First-principles data

- Ni 5-mer on Si(111) with a complete CH3 termination of one CH3 on every top Si atom, unreacted with the surface: DFT (PBEsol) (remark: the same calculation in r2SCAN+rVV10 missed its lab check; an atom lies within the surface; the lowest form lies wholly beneath the top layer; a larger cell may hold a lower, longer shape; the flat form isn't level) energy of the heaped or upright form less the flat-lying form -0.20 eV